When Be₄Te₃O (No. 215) is calculated with rMS-RPBEl, the enthalpy of mixing ΔH_mix from the F4̄3m end members BeTe and BeO is 405.6 meV atom⁻¹.